Compound	Symmetry	Functional	Result
Zr4CSb2P	#164	DFT-r2SCAN	nearest neighbours (Zr–C) 2.42 Å; nearest neighbours (Zr–P) 2.56 Å; nearest neighbours (Zr–Sb) 2.94 Å
CdZnGeSe4	#82	r2SCAN+rVV10 shifted to the HSE06 gap	refractive index at 589 nm (across c) 2.97; refractive index at 589 nm (along c) 2.99
RbBa2USe5	Immm	r2SCAN+rVV10	nearest neighbours (U–Se) 2.67 Å; nearest neighbours (Ba–Se) 3.20 Å; nearest neighbours (Rb–Se) 3.92 Å
Y3RhIr2Ga2Sn	Amm2	DFT-r2SCAN	mean interband ε2 from 800 to 2500 nm 39
RbAsSe2	#15	r2SCAN + SOC	r2SCAN gap with the coupling 1.89 eV
ordered Sr2NBr0.8Cl0.2	#166	r2SCAN shifted to the HSE06 gap	refractive index at 589 nm (across c) 2.19; refractive index at 589 nm (along c) 2.21
ZrNb2Mn9	#166	DFT-r2SCAN	states at the Fermi level 0.61 per eV per atom
YCBr	#12	r2SCAN+rVV10	mean Bader basin volume (Y) 14.4 Å³; mean Bader basin volume (C) 14.5 Å³; mean Bader basin volume (Br) 35.5 Å³
FePt5Sb	P4/mmm	DFT-r2SCAN	volume 16.7 Å³/atom
Ba2Pt3AgGe4	#115	DFT-r2SCAN	unscreened plasma energy of free electrons 4.20 eV; least unscreened plasma energy over polarisations 3.02 eV; lowest plasmon 12.46 eV; plasmonic quality −ε1/ε2 at 633 nm 0.67; sunlight absorbed by an opaque piece 40 %; daylight through a 10 nm film 39 %
Li5CrCl8	#65	r2SCAN+U	electron mass (along c) 2.9 m_e; electron mass (along a) 3.5 m_e
VNi3Pd2	#65	DFT-r2SCAN	mean interband ε2 from 800 to 2500 nm 70